DFT results

formula	space group	theory	result
Ca6PtTe2	P-62m	r2SCAN+rVV10	N(E_F) including spin-orbit coupling 0.41 per eV per atom
Pd14MgSb	P4/mmm	r2SCAN	N(E_F) including spin-orbit coupling 1.03 per eV per atom
W5Ta4	P-3m1	r2SCAN	N(E_F) including spin-orbit coupling 0.59 per eV per atom; cohesive energy E_c including the spin-orbit interaction 7.67 eV atom⁻¹
Ni14MoTa	P4/mmm	r2SCAN	N(E_F) including spin-orbit coupling 0.97 per eV per atom
ReTbB4	Pbam	r2SCAN	N(E_F) including spin-orbit coupling 0.24 per eV per atom
ZnPtPdLa2	P21/m	r2SCAN	N(E_F) including spin-orbit coupling 0.61 per eV per atom
CuPt3Ba4	Pmm2	r2SCAN	N(E_F) including spin-orbit coupling 0.33 per eV per atom
Au2Sr2Ba	P4/mbm	r2SCAN	N(E_F) including spin-orbit coupling 0.60 per eV per atom
SnNi4Sr2Sb3	P-4m2	r2SCAN	N(E_F) including spin-orbit coupling 0.54 per eV per atom
HfPd5	C2/m	r2SCAN	N(E_F) including spin-orbit coupling 0.36 per eV per atom
NbAuSe2	P63/mmc	r2SCAN	N(E_F) including spin-orbit coupling 0.10 per eV per atom
La2Pt3Sn	P63/mmc	r2SCAN	N(E_F) including spin-orbit coupling 0.77 per eV per atom